Formula, Symmetry, System, Method, Result
RuPo2, "Pa-3, no. 205", "temperature: 600, bands: hse06, doping: 21", "Boltzmann transport at a constant relaxation time (r²SCAN's bands fitted to HSE06's, with spin-orbit coupling)", "n-type PF_max (600 K, τ = 10 fs) 5.6 μW/(cm K²); maximum n-type power factor along the best axis at 600 K (τ = 10 fs) 5.6 μW/(cm K²); n-type power factor anisotropy at 600 K (best-axis peak over worst-axis value at the same doping) 1.0; thermoelectric power for 10²¹ holes/cm³ at 600 K assuming a constant relaxation time 148 uV/K; m*_cond (p = 10²¹ cm⁻³, T = 600 K) 1.24 m₀; N_v*K* (p = 10²¹ cm⁻³, T = 600 K) 3.7"
Li3ScTi4Co2Ni3Ge5, P1, -, "Boltzmann transport at a constant relaxation time (r²SCAN's bands fitted to HSE06's, with spin-orbit coupling)", "n-type PF_max (600 K, τ = 10 fs) 20.2 μW/(cm K²); maximum n-type power factor along the best axis at 600 K (τ = 10 fs) 31.1 μW/(cm K²); peak thermoelectric power factor (PF) for holes at 600 K with a constant relaxation time of 10 fs 50.1 μW/(cm K²); p-type PF_max (best axis, 600 K, τ = 10 fs) 58.7 μW/(cm K²); electron conductivity effective mass at n = 10²¹ cm⁻³ and 600 K 2.03 m₀; n-type Seebeck coefficient S (CRTA, n = 10²¹ cm⁻³, T = 600 K) -120 uV/K"
ZnGaAlGeN4, I-4, "temperature: 600, bands: hse06, doping: 21", "Boltzmann transport at a constant relaxation time (r²SCAN's bands fitted to HSE06's, with spin-orbit coupling)", "n-type PF_max (600 K, τ = 10 fs) 5.5 μW/(cm K²); maximum n-type power factor along the best axis at 600 K (τ = 10 fs) 5.5 μW/(cm K²); n-type power factor anisotropy at 600 K (best-axis peak over worst-axis value at the same doping) 1.0; thermoelectric power for 10²¹ holes/cm³ at 600 K assuming a constant relaxation time 196 uV/K; m*_cond (p = 10²¹ cm⁻³, T = 600 K) 1.31 m₀; N_v*K* (p = 10²¹ cm⁻³, T = 600 K) 6.6"
Cs2HgCdBr6, "Fm-3m, no. 225", "temperature: 600, bands: hse06, doping: 21", "Boltzmann transport at a constant relaxation time (r²SCAN's bands fitted to HSE06's, with spin-orbit coupling)", "n-type PF_max (600 K, τ = 10 fs) 4.2 μW/(cm K²); maximum n-type power factor along the best axis at 600 K (τ = 10 fs) 4.2 μW/(cm K²); n-type power factor anisotropy at 600 K (best-axis peak over worst-axis value at the same doping) 1.0; thermoelectric power for 10²¹ holes/cm³ at 600 K assuming a constant relaxation time 93 uV/K; m*_cond (p = 10²¹ cm⁻³, T = 600 K) 0.84 m₀; N_v*K* (p = 10²¹ cm⁻³, T = 600 K) 2.8"
Ca2FePdH6, "C2/m, no. 12", -, "Boltzmann transport at a constant relaxation time (r²SCAN's bands fitted to HSE06's, with spin-orbit coupling)", "n-type PF_max (600 K, τ = 10 fs) 31.7 μW/(cm K²); maximum n-type power factor along the best axis at 600 K (τ = 10 fs) 33.8 μW/(cm K²); peak thermoelectric power factor (PF) for holes at 600 K with a constant relaxation time of 10 fs 26.7 μW/(cm K²); p-type PF_max (best axis, 600 K, τ = 10 fs) 40.6 μW/(cm K²); electron conductivity effective mass at n = 10²¹ cm⁻³ and 600 K 0.79 m₀; n-type Seebeck coefficient S (CRTA, n = 10²¹ cm⁻³, T = 600 K) -88 uV/K"
cubic RuTe2, -, "temperature: 600, bands: hse06, doping: 21", "Boltzmann transport at a constant relaxation time (r²SCAN's bands fitted to HSE06's, with spin-orbit coupling)", "n-type PF_max (600 K, τ = 10 fs) 5.9 μW/(cm K²); maximum n-type power factor along the best axis at 600 K (τ = 10 fs) 5.9 μW/(cm K²); n-type power factor anisotropy at 600 K (best-axis peak over worst-axis value at the same doping) 1.0; thermoelectric power for 10²¹ holes/cm³ at 600 K assuming a constant relaxation time 168 uV/K; m*_cond (p = 10²¹ cm⁻³, T = 600 K) 1.33 m₀; N_v*K* (p = 10²¹ cm⁻³, T = 600 K) 4.4"
ZnGa2SiN4, "I-4, no. 82", "temperature: 600, bands: hse06, doping: 21", "Boltzmann transport at a constant relaxation time (r²SCAN's bands fitted to HSE06's, with spin-orbit coupling)", "n-type PF_max (600 K, τ = 10 fs) 6.0 μW/(cm K²); maximum n-type power factor along the best axis at 600 K (τ = 10 fs) 6.3 μW/(cm K²); n-type power factor anisotropy at 600 K (best-axis peak over worst-axis value at the same doping) 1.2; thermoelectric power for 10²¹ holes/cm³ at 600 K assuming a constant relaxation time 179 uV/K; m*_cond (p = 10²¹ cm⁻³, T = 600 K) 1.46 m₀; N_v*K* (p = 10²¹ cm⁻³, T = 600 K) 4.5"
Cu2O, "Pn-3m, no. 224", -, "Boltzmann transport at a constant relaxation time (r²SCAN's bands fitted to HSE06's, with spin-orbit coupling)", "n-type PF_max (600 K, τ = 10 fs) 11.0 μW/(cm K²); maximum n-type power factor along the best axis at 600 K (τ = 10 fs) 11.0 μW/(cm K²); peak thermoelectric power factor (PF) for holes at 600 K with a constant relaxation time of 10 fs 36.9 μW/(cm K²); p-type PF_max (best axis, 600 K, τ = 10 fs) 36.9 μW/(cm K²); electron conductivity effective mass at n = 10²¹ cm⁻³ and 600 K 0.94 m₀; n-type Seebeck coefficient S (CRTA, n = 10²¹ cm⁻³, T = 600 K) -62 uV/K"
PtGeTe, "P2_13, no. 198", -, "Boltzmann transport at a constant relaxation time (r²SCAN's bands fitted to HSE06's, with spin-orbit coupling)", "n-type PF_max (600 K, τ = 10 fs) 48.8 μW/(cm K²); maximum n-type power factor along the best axis at 600 K (τ = 10 fs) 48.8 μW/(cm K²); peak thermoelectric power factor (PF) for holes at 600 K with a constant relaxation time of 10 fs 70.4 μW/(cm K²); p-type PF_max (best axis, 600 K, τ = 10 fs) 70.4 μW/(cm K²); undoped Seebeck coefficient at 600 K 352 uV/K; electron conductivity effective mass at n = 10²¹ cm⁻³ and 600 K 0.74 m₀"